* FeZn₂ (Cmcm), (001) slab, 10.5 Å thick film: DFT (PBEsol) D(E) averaged from about 0.2 eV below to about 0.2 eV above EF 0.622 states/eV per atom, largest on-site spin moment 2.471 μ_B
* NaO₆Pb₂Ru (P2₁/c), (001) slab, 12.1 Å thick film: HSE06 hybrid DFT D(E) averaged from about 0.2 eV below to about 0.2 eV above EF 0.082 states/eV per atom, spin polarization P close to the Fermi level -7.34 %, largest on-site spin moment 1.398 μ_B
* Au₃La₃Mg₂Sn (Amm2): BEEF-vdW D(E) averaged from about 0.2 eV below to about 0.2 eV above EF 0.638 states/eV per atom
* AsTiV (P4/nmm), (100) slab, 10.6 Å thick film: r2SCAN meta-GGA D(E) averaged from about 0.2 eV below to about 0.2 eV above EF 0.699 states/eV per atom
* ordered W₁.₅Mo₀.₅Cr (P4/mmm), (101) slab, 11.6 Å thick film: r2SCAN meta-GGA D(E) averaged from about 0.2 eV below to about 0.2 eV above EF 0.829 states/eV per atom
* CrCo4 (I4/m), (110) surface, 3.9 Å film: HSE06 hybrid DFT D(E) averaged from about 0.2 eV below to about 0.2 eV above EF 0.176 states/eV per atom, spin polarization P close to the Fermi level -24.47 %, largest on-site spin moment 2.099 μ_B
* W2RuNi (I4/mmm), (100) surface, 5.7 Å film: r²SCAN+rVV10 D(E) averaged from about 0.2 eV below to about 0.2 eV above EF 0.874 states/eV per atom
* ordered SnAs₀.₈P₀.₂ (I4/mmm): r²SCAN+SOC (remark: doubtful) D(E) averaged from about 0.2 eV below to about 0.2 eV above EF 0.397 states/eV per atom
* Ge₂LaNi (Pnma), (010) slab, 10.5 Å thick film: HSE06 hybrid DFT D(E) averaged from about 0.2 eV below to about 0.2 eV above EF 0.392 states/eV per atom
* Co₃Ti (I4/mmm), (100) slab, 5.3 Å thick film: DFT (PBEsol) D(E) averaged from about 0.2 eV below to about 0.2 eV above EF 1.405 states/eV per atom, spin polarization P close to the Fermi level -59.25 %, largest on-site spin moment 1.558 μ_B
* Au₅Sn (R32), (101̄0) slab, 7.4 Å thick film: r2SCAN meta-GGA D(E) averaged from about 0.2 eV below to about 0.2 eV above EF 0.398 states/eV per atom
* AlGeSc (P4/nmm), (100) slab, 7.7 Å thick film: r²SCAN+SOC D(E) averaged from about 0.2 eV below to about 0.2 eV above EF 0.568 states/eV per atom
* Nb8Ru (I4/mmm), (101) surface, 6.1 Å film: r²SCAN+SOC D(E) averaged from about 0.2 eV below to about 0.2 eV above EF 1.070 states/eV per atom
* thulium, thin (001)-oriented layer, t ≈ 8 Å, outermost Tm atoms replaced with La: HSE03 (remark: doubtful) D(E) averaged from about 0.2 eV below to about 0.2 eV above EF 1.203 states/eV per atom, spin polarization P close to the Fermi level -0.54 %
* InLi₂Ni (F4̄3m), (110) slab, 6.5 Å thick film: DFT (PBEsol) D(E) averaged from about 0.2 eV below to about 0.2 eV above EF 0.586 states/eV per atom
* Au₅Cu₆Zn (Immm), (001) slab, 11.8 Å thick film: AM05 (remark: doubtful) D(E) averaged from about 0.2 eV below to about 0.2 eV above EF 0.334 states/eV per atom
* half-Heusler HfRuSb, (110) slab, 17.7 Å thick film: DFT-LDA D(E) averaged from about 0.2 eV below to about 0.2 eV above EF 1.080 states/eV per atom
* Ag₅MgSr, thin (100)-oriented layer, t ≈ 7 Å, outermost Ag atoms replaced with Li: r2SCAN meta-GGA D(E) averaged from about 0.2 eV below to about 0.2 eV above EF 0.471 states/eV per atom
* Ge₂LaPd (Cmcm), (001) slab, 6.6 Å thick film: DFT (PBEsol) D(E) averaged from about 0.2 eV below to about 0.2 eV above EF 0.852 states/eV per atom
* AgAuPdSn (F4̄3m), (110) slab, 4.6 Å thick film: BEEF-vdW (remark: doubtful) D(E) averaged from about 0.2 eV below to about 0.2 eV above EF 0.454 states/eV per atom
* Sc₃Se₂Te₂ (C2/m), (110) slab, 7.4 Å thick film: DFT (PBEsol) D(E) averaged from about 0.2 eV below to about 0.2 eV above EF 0.405 states/eV per atom
* CoPt3Ni3 (R3m), (11-20) surface, 5.3 Å film: DFT (PBEsol) D(E) averaged from about 0.2 eV below to about 0.2 eV above EF 1.622 states/eV per atom, spin polarization P close to the Fermi level -63.85 %, largest on-site spin moment 2.055 μ_B
* Nb2MoGa2 (P4/mbm), (100) surface, 10.1 Å film: r2SCAN meta-GGA D(E) averaged from about 0.2 eV below to about 0.2 eV above EF 0.666 states/eV per atom
* Ni₄Rh₃ (I4/mmm), (101) slab, 7.8 Å thick film: DFT (PBEsol) D(E) averaged from about 0.2 eV below to about 0.2 eV above EF 1.772 states/eV per atom, spin polarization P close to the Fermi level -29.01 %, largest on-site spin moment 0.779 μ_B
* Ag₅Ga₄Zn₂ (C2/m), (110) slab, 9.0 Å thick film: BEEF-vdW D(E) averaged from about 0.2 eV below to about 0.2 eV above EF 0.324 states/eV per atom
* CoNiZr₂ (P2₁/m), (010) slab, 6.0 Å thick film: HISS D(E) averaged from about 0.2 eV below to about 0.2 eV above EF 0.504 states/eV per atom
* GeIrMg (P4/nmm), (100) slab, 12.2 Å thick film: LDA+SOC D(E) averaged from about 0.2 eV below to about 0.2 eV above EF 0.502 states/eV per atom
* MoIr4Cu3Al4 (C2), (100) surface, 8.1 Å film: HSE06 hybrid DFT D(E) averaged from about 0.2 eV below to about 0.2 eV above EF 0.383 states/eV per atom
* Ge₄ScTi, thin (010)-oriented layer, slab thickness of about 9 Å, indexed in the ordered cell, Sc atoms nearest the surface replaced with Y: r2SCAN meta-GGA D(E) averaged from about 0.2 eV below to about 0.2 eV above EF 0.513 states/eV per atom, spin polarization P close to the Fermi level -4.70 %, largest on-site spin moment 0.546 μ_B
* GeHfTi (I4/mmm): DFT-LDA D(E) averaged from about 0.2 eV below to about 0.2 eV above EF 0.905 states/eV per atom
* Au₃Sn₄ (C2/m): HSE06 hybrid DFT D(E) averaged from about 0.2 eV below to about 0.2 eV above EF 0.331 states/eV per atom
* ordered Hf₀.₅Zr₀.₅Ag (P4mm): r²SCAN+SOC D(E) averaged from about 0.2 eV below to about 0.2 eV above EF 0.529 states/eV per atom, mean carrier speed at the Fermi energy 4.663 10⁵ m/s